Simulation summary

r2SCAN+rVV10 run on a single Ti adatom at a close-packed step of Mo(110) (remark: this method missed its lab check on barriers; the slab's magnetism may be an artefact) finished: diffusion barrier for hops on the terrace above the step = 0.389 eV, ledge diffusion barrier, hopping at the foot of the step = 0.467 eV, hopping barrier for interlayer transport down the step, measured from the upper-edge site = 1.328 eV, excess energy of the hop-down transition state over the terrace-hop transition state = 1.303 eV, descent saddle-point energy for the exchange mechanism, relative to the upper-edge adsorption site = 0.966 eV, Ehrlich–Schwöbel barrier via atomic exchange (saddle-point energy at the step minus that on the terrace) = 0.941 eV
HSE06 ΔSCF run on SiO2 film on Si3N4, Si atom (bonded to 3 O at 1.60 to 1.66 Å and 1 N at 1.77 Å; 0.5 Å into the amorphous Si3N4 from the interface) in a stack (remark: atoms' shifts narrowly missed their lab check; one small model of the interface; the frozen core made Si's shifts 12% too large in test molecules) finished: Si 2p XPS peak shift towards higher binding energy from the average position inside the amorphous Si3N4 = 1.60 eV
r2SCAN meta-GGA run on wurtzite AlN co-doped with Ca (16.7% of cation sites) and Si (16.7% of cation sites), (0001) film at 0% biaxial strain, one quasi-random Al32Ca8Si8N48 cell (remark: not checked against measurements) finished: longitudinal bulk acoustic wave velocity along the c axis, open circuit = 9.60 km/s
rev-vdW-DF2 run on monolayer WSe2 on bilayer MoSe2 in the AbA CaC AbA stacking configuration, sites lettered from the bottom, anions in capitals, strained to a common lattice (remark: not checked against measurements) finished: interlayer distance between the facing atomic planes of layers 1 and 2 from the bottom = 3.156 Å, interlayer distance between the facing atomic planes of layers 2 and 3 from the bottom = 3.174 Å